Calculated properties

| Formula | Case | Functional | Remark | Ga 1s BE shift (initial state only) vs. mean Ga BE of the defect-free film [eV] | Defect-induced initial-state shift in the Ga 1s binding energy of the same atom [eV] |
|---|---|---|---|---|---|
| InGaZnO4 (amorphous, low density, 5.53 g/cm³) | Ga atom (bonded to 4 O; 3.90 Å from the defect) at an O vacancy (charge +2; the missing O was bonded to 2 Ga and 2 Zn; nearest metals Zn at 2.1 Å, Ga at 2.3 Å, Ga at 2.4 Å, Zn at 2.4 Å and Ga at 2.9 Å) | r2SCAN | not checked against measurements; a learned potential made the glass; without the cell's charged background, about 0.2 eV higher per unit of positive charge; with the core hole its sign may differ | 0.29 | 0.28 |